Calculated properties

1. the reaction 9/2 Mo3Si(s) + Mo(PF3)6(g) → 17/4 Mo3P(s) + 7/4 MoP(s) + 9/2 SiF4(g): optB88-vdW//rev-vdW-DF2 (remark: this method missed its lab check, putting depositions too far uphill) ZPE-uncorrected reaction energy (electronic energies only) -15.12 eV, Gibbs reaction energy at 200 °C, all gases at 1 bar each -17.75 eV, Gibbs reaction energy at 300 °C, all gases at 1 bar each -18.25 eV, Gibbs reaction energy at 400 °C, all gases at 1 bar each -18.74 eV
2. H2O impurity (one molecule, intact or as two OH) in underdense amorphous InGaZnO<sub>4</sub> (5.24 g/cm³): HSE06 (relaxed in HSE06) (remark: a learned potential made the glass; not checked against measurements, and a related check on crystals missed) standard deviation over sites beside voids of the energy as two hydroxyls less that as the whole molecule 0.18 eV
3. SiGe (F-43m), recoiling Si atom, bonded to 4 Ge, 144-atom cell at 0 K, kicked along [-1 -0.72 0.65], 11° from pointing at a bonded neighbour, on a line that passes 0.5 Å from the Ge atom 2.4 Å ahead: r2SCAN molecular dynamics (remark: not checked against measurements) E<sub>stored</sub> (relaxed defects, E<sub>PKA</sub> = 20.6 eV) 6.91 eV
4. amorphous Si3N4 with 4.3 NH2 and 4.3 NH per nm², reaction N-H* + RuCpEt(CO)2 → N-RuEt(CO)2* + CpH (RuCpEt(CO)2 = dicarbonyl(cyclopentadienyl)(ethyl)ruthenium) at a full inhibitor layer of acetylacetone (enol) (bound by Hacac + NH2* → C5H7O2* + NH3; 3.4 per nm²), 1.16 nm² cell, gas at 10 Pa: transition-state theory on HSE06-D3(BJ)//r2SCAN+rVV10 (remark: not checked against measurements; from a constrained structure, not a true saddle; its edge-sharing tetrahedra may be unusually reactive; one patch of a glass that a learned potential made; the final products' energy is unknown; the slab has a lower form; with estimated vibrations) log10(net TOF / s⁻¹) at 150 °C, without competing reactions -62.6, log10(net TOF / s⁻¹) at 250 °C, without competing reactions -51.0, log10(net TOF / s⁻¹) at 350 °C, without competing reactions -43.0
5. amorphous Ga-Zn oxide (Ga:Zn = 2:1), O atom (bonded to 2 Ga and 1 Zn at 1.84 to 2.03 Å), defect-free, quenched sample 1: LAK on r2SCAN geometries (remark: such values missed their lab check; a learned potential made the glass) C_Q(¹⁷O) 5.09 MHz
6. Ia-3 In<sub>2</sub>O<sub>3</sub> containing 1.9×10²¹ La atoms/cm³ in place of 6.25% of the In atoms, periodic array of neutral dopants, site beside 6 O, at the undoped r2SCAN lattice, site symmetry 2, no spin-orbit coupling: LAK on r2SCAN geometries (remark: not checked against measurements) computed band gap of the pristine host 1.915 eV
7. Ir(111) surface with a 1/4 ML (2×2) oxygen overlayer in fcc hollow sites, Cl atom (bonded to W; Cl-W 2.31 Å) of intact adsorbed WCl5, coverage 0.98 per nm²: r2SCAN+rVV10 (remark: a bond of the surface opens) height above the topmost non-hydrogen atom of the adsorbate-free surface 3.9 angstrom
8. gas-phase reaction HfCl4 → HfCl3 + Cl: ωB97M(2)//PBE0-D3(BJ) (remark: not checked against measurements) BDE at 298 K 502.4 kJ mol⁻¹